When Br on C's site in 3C-SiC (F-43m) (charge +3, no free-carrier scattering, 1e20 defects/cm³) is calculated with HSE06 (partly with r2SCAN force constants) + T-matrix and Boltzmann transport (remark: the same calculation in r2SCAN missed its lab check on dopants that give free carriers; the defect's scattering is probably a little low; from a small supercell, whose images affect the defect strongly), the mean phonon-defect scattering rate (2 THz) is 0.63 ns⁻¹, the mean phonon-defect scattering rate (3 THz) is 5.2 ns⁻¹, the mean phonon-defect scattering rate (4 THz) is 51 ns⁻¹, the mean phonon-defect scattering rate (6 THz) is 180 ns⁻¹, the mean phonon-defect scattering rate (8 THz) is 120 ns⁻¹ and the mean phonon-defect scattering rate (12 THz) is 110 ns⁻¹.
When Al_W in a-W50Si20N30 (avg. over sites) is calculated with RPBE on r2SCAN geometries (remark: not checked against measurements; a learned potential made the glass; some hops differ from the host atom's; only 2 sites gave a value; sites were chosen for an easy hop of the host's atom), the binding energy to a neighbouring W vacancy (positive if they attract) is 0.32 eV and the activation energy of the vacancy hop relative to W's own (barrier difference less binding) is -1.25 eV.
We ran rev-vdW-DF2 on the reaction Ru(PhEt)(chd)* → Ru(cyclo[CH2CHCHCHCHCH])(PhEt)* + H* on Ru(0001) precovered with 10.1 H per nm² (1.59 nm² cell, PhEt: ethylbenzene, chd: 1,3-cyclohexadiene) (remark: the search may have missed a lower arrangement of the layer) and found that its C-H distance in the transition state (breaking bond) is 1.63 Å, its magnitude of the transition state's imaginary frequency (rigid slab) is 860 cm-1, its net Bader charge on the adsorbate in the transition state is -0.01 e and its zero-point correction to the forward barrier is -0.14 eV.
When Ti3SiC2 (P63/mmc) (r2SCAN structure) is calculated with r2SCAN, the mean Fermi velocity is 5.64 ×10⁵ m/s.
When an F atom (in F4Mo; bonded to Mo) of reacted MoF6 (split into F4Mo (on W) and 2 × F (on W)) on clean W(110) (adsorption density 0.88 nm⁻²) is calculated with r2SCAN on r2SCAN+rVV10 geometries (remark: other products may be lower), the Bader charge of F (ground state) is -0.62 e, the Bader charge of F (with the core hole, counting its charge) is 0.01 e and the adsorbate's gain of Bader electrons with the core hole (which overstates the charge transfer) is 0.77.
We ran r2SCAN+rVV10 on monolayer SnS2 on a polar monolayer of CuInP2Se6 (√3×√3 on 1×1 cells, rotated by 30°, the polar layer strained to fit, the polar layer's dipole away from SnS2, which lies on its side without the Cu) (remark: not checked against measurements) and found that its valence band maximum relative to the vacuum above (at Γ in the supercell's folded zone) is -5.972 eV, its share of the valence band maximum on layer 1 from the bottom is 100 %, its share of the valence band maximum on layer 2 from the bottom is 0.00 %, its conduction band minimum relative to the vacuum above (at M in the supercell's folded zone) is -5.144 eV, its share of the conduction band minimum on layer 1 from the bottom is 4 % and its share of the conduction band minimum on layer 2 from the bottom is 96 %.
We ran RPBE ΔSCF on r2SCAN+rVV10 geometries on a surface Ru atom (bonded to 6 Al and 4 Ru, and to Cl and Al of the adsorbate; 0.1 Å above the adsorbate-free surface's top heavy atom) beside reacted AlCl3 (split into AlCl2 (on Ru) and Cl (on Al and Ru)) on clean (110)-oriented RuAl surface (adsorption density 1.00 nm⁻²) (remark: its lab check passed, but had no case like this; its calibration, in a metal, may not carry over; other products may be lower) and found that its core-level Ru 3d5/2 binding energy (from the Fermi level, calibrated to one measured line) is 278.82 eV.
When a substitutional nitrogen impurity (N_O) in an amorphous oxide of In and Ga in the atomic ratio 1:2 (O site with Ga–O = 1.83 Å and In–O = 2.06, 2.15 Å before defect formation) is calculated with r2SCAN (remark: a learned potential made the glass; not checked against measurements, and a related check on crystals missed; a single hole may be bound too weakly; one site in one model), the transition level below conduction band (+1/0) is 0.25 eV, the transition level below conduction band (0/-1) is 1.20 eV, the transition level above valence band (+1/0) is 1.58 eV and the transition level above valence band (0/-1) is 0.63 eV.
When polar orthorhombic (Pca2_1) ZrO2, Ge on 6.25% of cation sites, uncompensated O vacancies on 1.56% of O sites (fully relaxed, one Zr30Ge2O63 SQS, uniform shift-across (SA) switching path through Pbcm, O passing through the cation planes) is calculated with HSE06 on r2SCAN+rVV10 geometries, the computed band gap (at the transition state) is 3.88 eV.
When B at an interstitial site in AlTi (P4/mmm) (B2H6 and H2 partial pressures of 1 bar each, compound formation neglected) is calculated with RPBE on rescaled r2SCAN geometries (remark: not checked against measurements; run without spin, though r2SCAN would give the crystal moments; beyond the dilute limit, so only a formal value), the log10 of the solubility in B atoms per host atom (100 °C) is 4.4, the log10 of the solubility in B atoms per host atom (400 °C) is 4.5 and the log10 of the solubility in B atoms per host atom (800 °C) is 4.7.
When gaseous TiCpH2 (name: (cyclopentadienyl)dihydridotitanium) is calculated with ωB97M-V without VV10//ωB97X-D3(BJ) (remark: not checked against measurements), the mean static electronic polarizability is 13.7 Å³.
We ran HSE06 on r2SCAN geometries on an In atom (neighbours O at 2.14, 2.19, 2.19, 2.23, 2.32 and 2.33 Å; nearest metal Zn at 3.04 Å; 4.88 Å from the defect) at an O vacancy (charge +1; the missing O was bonded to 3 In; nearest metals In at 1.9 Å, In at 2.0 Å, In at 2.6 Å, Ga at 2.9 Å and In at 3.1 Å) in low-density amorphous InGaZnO4 (5.53 g/cm³) (remark: a learned potential made the glass; this form is never the stable one in HSE06) and found that its net s spin on the atom (in its PAW sphere) is 0.003 electrons, its net p spin on the atom (in its PAW sphere) is 0.001 electrons and its net d spin on the atom (in its PAW sphere) is 0.001 electrons.